Benchmark for URh2Ge2 (I4/mmm)

Lattice constant c: measured: 9.771 Å (ThCr2Si2 type, polycrystal) | calculated: PBEsol 10.34 Å
Lattice constant a: measured: 4.155 Å (ThCr2Si2 type, polycrystal) | calculated: PBEsol 4.033 Å